Calculated properties

Tl4SnS3 (I4cm) / r2SCAN+rVV10 / computed band gap: 0.89 eV
marcasite-type RuAs2 / DFT (r2SCAN) / net moment: 0.00 μB/atom
NbSiS4 (P-3m1) / a learned potential, on a structure that the potential relaxed and DFT didn't / volume by a learned potential, on a structure that it relaxed and DFT didn't: 18.32 Å³ per atom / formation energy by a learned potential, on a structure that it relaxed and DFT didn't: -0.899 eV per atom / energy above rivals by a learned potential, on a structure that it relaxed and DFT didn't: 82 meV per atom
CH3Cl (Cmc2_1) / r2SCAN+D4 / net moment: 0.00 μB/atom